HF-induced splitting of GeCl(OH)2-OGeH3 (GeO2 model cluster) at its Ge–O bond with H3O⁺ as co-reactant under aqueous conditions, 3 further explicit waters, etchant at 1 mol/L, its parts already together, associative path by LC-ωPBE-D3(BJ)/SMD//B3LYP-D4 (remark: this method missed its lab check; the change with temperature is unreliable) => log10 of the Eyring rate per bond in s⁻¹ (80 °C, 1 mol/L of preassociated etchant) 4.6